Calculations on a Ga atom (bonded to 5 O at 1.87 to 2.21 Å) in melt-quenched amorphous InGaZnO4 (quench rate 270 K/ps) (defect-free, quenched sample 4) with r²SCAN (remark: such values missed their lab check; a learned potential made the glass) yield a ⁷¹Ga QCC (C_Q) of -24.1 MHz and an asymmetry η_Q of the quadrupole coupling tensor of 0.34.